First-principles data

Task: estimate the RPBE result for Co at the symmetric [1-210] tilt grain boundary with (10-12) boundary plane in hcp Ru (1 solute atom per 0.69 nm²) (remark: only its sign in r2SCAN was checked against measurements).
Answer: effect of solute on work of separation, per solute atom, Rice-Wang (positive = cohesion-enhancing, negative = embrittling), ground-state solute site on either fracture surface 0.18 eV

Task: estimate the RPBE result for Ge at the Σ13 (431)[-111] symmetric tilt grain boundary in bcc Mo (1 solute atom per 1.01 nm²) (remark: only its sign in r2SCAN was checked against measurements).
Answer: effect of solute on work of separation, per solute atom, Rice-Wang (positive = cohesion-enhancing, negative = embrittling), ground-state solute site on either fracture surface -1.32 eV